CoNi2Pd in P4/mmm, tetragonal; r2SCAN meta-GGA; reflectance at a wavelength of 450 nm 65 %; reflectance at a wavelength of 550 nm 69 %; reflectance at a wavelength of 633 nm 75 %; reflectance at a wavelength of 650 nm 76 %
Ca3CuGe3 in C2/m, monoclinic; r2SCAN meta-GGA; reflectance at a wavelength of 450 nm 47 %; reflectance at a wavelength of 550 nm 45 %; reflectance at a wavelength of 633 nm 41 %; reflectance at a wavelength of 650 nm 40 %